Calculated properties

At the DFT-LDA level, LiAuI4 [P2_1/c] (+1.5% biaxial (001) strain at constant perpendicular cell length) shows a calculated band gap of 0.39 eV.
According to PBE+D3(BJ), W3ReS2Se6 [Pm] (+1.5% biaxial strain in the (001) plane, other dimensions held) has a calculated band gap of 0.00 eV.